DFT results

With HSE06, we obtain for F on O's site next to N on O's site in β-Ga2O3 (C2/m) (remark: F_O–N_O(+4) may not be converged) a trap level E_t − E_v (+4/+2) of 0.65 eV and a trap depth E_c − E_t (+4/+2) of 3.53 eV.
Calculations on a neutral vacant selenium site (VSe) in La₂CuMnSe₅ (Cmc2₁, orthorhombic) (site 4a at 0 0.05 0.64, Se-rich) with r2SCAN yield a formation enthalpy of 0.9 eV.
Calculations on molybdenum on the zinc site (MoZn) in ZnMo₂O₇ (P2₁, monoclinic) with r²SCAN with HSE06 band edges yield a number of unpaired electrons (q = +4) of 0.00, a number of unpaired electrons (q = +3) of 1, a number of unpaired electrons (q = +2) of 2, a number of unpaired electrons (q = +1) of 3, a number of unpaired electrons (q = 0) of 2 and a number of unpaired electrons (q = -1) of 1.
With HSE06, we obtain for interstitial aluminum (Alᵢ) in chalcopyrite AgAlS₂ (remark: further charges may be stable) a trap level E_t − E_v (+3/+2) of 1.25 eV, a trap depth E_c − E_t (+3/+2) of 1.90 eV, a trap level E_t − E_v (+2/+1) of 1.55 eV, a trap depth E_c − E_t (+2/+1) of 1.61 eV, a trap level E_t − E_v (+1/-1) of 2.62 eV and a trap depth E_c − E_t (+1/-1) of 0.53 eV.